First-principles data

- FeNiB2 (space group I-4m2), -1.5% biaxial strain in the (110) plane: PBEsol strain normal to the (110) plane 1.125 %
- BaYAs (space group I4/mmm), +1% biaxial strain in the (110) plane: PBE strain normal to the (110) plane -0.413 %